Compound  Method  Elastic stiffness constant C44 [GPa]  ω_max(Γ) of the simulation cell [cm^-1]  Polycrystalline Poisson's ratio ν (Hill average)  Longitudinal wave velocity of the polycrystalline aggregate [km/s]  Transverse elastic wave velocity in the polycrystal [km/s]  Debye temperature derived from elastic moduli [K]  expt.
α-cristobalite GeO2  PET-OMAD-S (machine-learned potential)  43.69  903.0  0.072  3.573  2.426  320.6  GeO2 (amorphous, vitreous): Poisson's ratio 0.19 (77 K); GeO2 (rutile, P42/mnm): longitudinal speed of sound 8.56 km/s (293 K, Hill average of single-crystal elastic constants, ultrasonic pulse), transverse speed of sound 4.9 km/s (298 K), Debye temperature 773.3 K (293 K, from elastic constants, Hill average of single-crystal elastic constants, ultrasonic pulse)